{"compound": "NaPt₄Ga₂", "space_group": "P4₂/mnm", "method": "r²SCAN", "ρ [g cm⁻³]": 13.15, "E_coh [eV atom⁻¹]": 4.79, "DOS at the Fermi level [per eV per atom]": 0.28}
{"compound": "LaRh₂Pb₂", "space_group": "P4/nmm", "method": "r²SCAN", "ΔHf [eV atom⁻¹]": -0.49}
{"compound": "Rb₂LiGdBr₆", "space_group": "Fm3̄m", "method": "PBE", "largest atom-resolved magnetic moment [μ_B]": 6.89, "μ_0M_s [T]": 0.24, "FM stabilisation energy against the most favourable competing order [meV per magnetic atom]": 0.0}
{"compound": "Na₂TiN₂", "space_group": "P4₂/mcm", "method": "HSEsol", "total magnetic moment per atom [μB/atom]": 0.00}
{"compound": "Mn₅Cl₈", "space_group": "P3̄m1", "method": "r2SCAN+U+rVV10", "largest atom-resolved magnetic moment [μ_B]": 4.49, "μ_0M_s [T]": 0.20}
{"compound": "Nb₂Zn", "space_group": "I4/mmm", "method": "r²SCAN", "ΔHf [eV atom⁻¹]": 0.02}
{"compound": "BeBON", "space_group": "R3m", "method": "PBE", "modulus of rigidity [GPa]": 236, "E-modulus [GPa]": 552}
{"compound": "Tl2CdGeSe4", "space_group": "I-42m", "method": "HSE06, on r2SCAN's cells", "dE_g/dP (HSE06) [meV per GPa]": -112.6}